Calculated properties

compound; space group; system; experimental value; theory; remark; result
cubic Ti₃AlN₄; Pm3̄m; -; -; WC; -; density of states within about 0.2 eV of the Fermi level 0.367 states/eV per atom
TiNbCu4; Amm2; +1% biaxial strain in the (001) plane; -; LDA (VWN); -; density of states within about 0.2 eV of the Fermi level 0.664 states/eV per atom
AuPb2; I4/mcm; -; -; DFT-PBE; -; density of states within about 0.2 eV of the Fermi level 0.399 states/eV per atom
monoclinic MnRuP₂; P2₁/m; ε_biax = -4.5% in the (100) plane, all other strains zero; -; rev-vdW-DF2; -; "density of states within about 0.2 eV of the Fermi level 0.381 states/eV per atom; energy relative to the unstrained cell 90.95 meV/atom; mean in-plane stress, positive in tension -29.49 GPa"
rhombohedral Zr₃CN; R3̄; -1.6% [0001] uniaxial strain; -; DFT-r2SCAN; -; "density of states within about 0.2 eV of the Fermi level 0.709 states/eV per atom; energy relative to the unstrained cell 3.610 meV/atom; uniaxial stress, positive in tension -4.827 GPa"
tetragonal Sr₂TiRuS₆; I4/m; -; -; DFT (LDA); -; density of states within about 0.2 eV of the Fermi level 0.244 states/eV per atom
tetragonal WMoO₅; I4mm; under an applied pressure of 5 GPa; -; DFT-PBEsol; -; density of states within about 0.2 eV of the Fermi level 0.379 states/eV per atom
BaFe2PBi; I4mm; -; -; DFT-PBE; -; "density of states within about 0.2 eV of the Fermi level 0.792 states/eV per atom; spin polarisation near the Fermi level -35.50 %; largest spin moment on one atom 0.365 μB"
NaCl-type hafnium carbide; -; +2% uniaxial deformation along [001], cell otherwise fixed; -; DFT-PBE; -; "density of states within about 0.2 eV of the Fermi level 0.143 states/eV per atom; energy relative to the unstrained cell 7.429 meV/atom; uniaxial stress, positive in tension 9.174 GPa"
trigonal TaMoS₂Se₂; P3m1; under an applied pressure of 1.5 GPa; -; SCAN; -; density of states within about 0.2 eV of the Fermi level 0.419 states/eV per atom
antiperovskite MgCo₃C; Pm3̄m; -; -; PW91; doubtful; "density of states within about 0.2 eV of the Fermi level 0.692 states/eV per atom; spin polarisation near the Fermi level -59.78 %"
orthorhombic PtTi₃Si₄; Amm2; using the PtNi₃Si₄ cell parameters; -; DFT-r2SCAN; -; density of states within about 0.2 eV of the Fermi level 0.577 states/eV per atom
trigonal ordered Hf₀.₅Ti₀.₅NbCN; P3m1; -1% [112̄0] uniaxial strain; -; DFT-r2SCAN; -; "density of states within about 0.2 eV of the Fermi level 0.205 states/eV per atom; energy relative to the unstrained cell 1.771 meV/atom; uniaxial stress, positive in tension -4.987 GPa"
rhombohedral Ag₃Cu₃Al₂; R3̄m; -3.6% isotropic strain within the (0001) plane; -; DFT-PBEsol; doubtful: the k-mesh, or the interpolation on it, may be too coarse; density of states within about 0.2 eV of the Fermi level 0.265 states/eV per atom
SbNbSe4; P-6m2; -; -; PBE+D3(BJ); -; density of states within about 0.2 eV of the Fermi level 0.719 states/eV per atom
TiNi; P-6m2; at 7.5 GPa; -; DFT-PBE; -; "density of states within about 0.2 eV of the Fermi level 1.353 states/eV per atom; mean Fermi velocity 2.239 10⁵ m/s"
orthorhombic Sc₃V₃Bi₂; Amm2; under an applied pressure of 2 GPa; -; DFT-PBE; doubtful; density of states within about 0.2 eV of the Fermi level 1.151 states/eV per atom
beta′-CuZn; -; -; -; vdW-DF-cx; -; "density of states within about 0.2 eV of the Fermi level 0.239 states/eV per atom; mean Fermi velocity 13.10 10⁵ m/s"
rhombohedral niobium diselenide (NbSe₂); R3m; under an applied pressure of 8 GPa; -; optB88-vdW; -; "density of states within about 0.2 eV of the Fermi level 0.861 states/eV per atom; mean Fermi velocity 2.635 10⁵ m/s"
fcc ruthenium; -; -; "Ru (P63/mmc): Young's modulus 414 GPa (static); Ru (hcp, P63/mmc): shear modulus 170 GPa (298 K, annealed)"; DFT (LDA); -; "density of states within about 0.2 eV of the Fermi level 1.036 states/eV per atom; mean Fermi velocity 7.053 10⁵ m/s; shear modulus (Hill average) 208.8 GPa; Young's modulus (Hill average) 526.4 GPa; elastic constant C11 549.8 GPa; elastic constant C12 275.1 GPa"
hexagonal Ta₂VN₃; P6̄; using the Ta₂NbN₃ cell parameters; -; DFT-PBE; -; "density of states within about 0.2 eV of the Fermi level 0.228 states/eV per atom; Drude plasma energy (mean over directions) 2.590 eV; Drude plasma energy (in the basal plane) 2.573 eV; Drude plasma energy (along c) 2.622 eV; resistivity times mean free path, ρλ (mean over directions) 31.41 10⁻¹⁶ Ω m²; resistivity times mean free path, ρλ (in the basal plane) 30.12 10⁻¹⁶ Ω m²"
Ni3PSn2Cl; R3m; -2% uniaxial strain along [11-20]; -; DFT-PBE; -; "density of states within about 0.2 eV of the Fermi level 0.491 states/eV per atom; energy relative to the unstrained cell 1.745 meV/atom; uniaxial stress, positive in tension -1.628 GPa"
TiHfMoSi6; P2; -; -; WC; -; density of states within about 0.2 eV of the Fermi level 0.266 states/eV per atom
tetragonal PtPd₂; I4/mmm; -; -; DFT-PBE; -; "density of states within about 0.2 eV of the Fermi level 2.069 states/eV per atom; mean Fermi velocity 2.835 10⁵ m/s"